C [Fd-3m], biaxially strained by +1.5% in the (001) plane by GFN1-xTB (tight binding) (remark: without LO-TO splitting) => highest optical phonon frequency at Γ 1295 cm⁻¹; vs measured: unstrained C (diamond, Fd-3m): highest zone-centre phonon 1332.3 cm⁻¹ (Raman)
Li2Cr4O7 [C2/c] by PBE+U => magnetic moment 0.00 μ_B/atom
calcite-type MnCO3, -1% [11-20] uniaxial strain by GGA-PBEsol => average lateral strain 0.369 %
cubic Si3N4 by DFT-LDA => average electronic part of the relative permittivity 5.271, directionally averaged long-wavelength refractive index 2.296, birefringence (ne − no) 0.000; vs measured: Si3N4 (amorphous): electronic permittivity 4.2; Si3N4 (α, P31c): refractive index 2.1 (single crystal)
HfW2Mo3C6 [P3m1] by GGA-PBE => calculated band gap Eg 0.00 eV
WMo2ReS8 [Pmm2], +2% [100] uniaxial strain by PBE+D3(BJ) => DOS within ~0.4 eV of EF 0.252 states/eV per atom
CuInS2 [P3m1] by PET-MAD-S 1.6 (machine-learned potential) => ΔE (vs. I-42d phase) 78.85 meV atom⁻¹
Si5C3Ge2 [R3m], biaxially strained by +3% in the (0001) plane by GGA-PBE (remark: doubtful) => strain energy 13.28 meV atom⁻¹
ZnTiMoO6 [Cm] by MACE-MPA-0 (machine-learned potential) => average volume per atom 12.4 Å3/atom
H4MgCdO4, sheet, +2% equibiaxial in-plane strain by r²SCAN => electron effective mass m* 0.53 m0
Nb2Si4C3Ge3 [P3m1] by PET-OMAD-S (machine-learned potential) => elastic stiffness c44 30.74 GPa, ν (Hill average) 0.351, longitudinal acoustic velocity (polycrystalline average) 5.936 km/s, vt (polycrystal) 2.846 km/s, θD^el 375.1 K
ZnSnO3 [C2/m] by rigid-ion Morse (force field) => average volume per atom 12.1 Å3/atom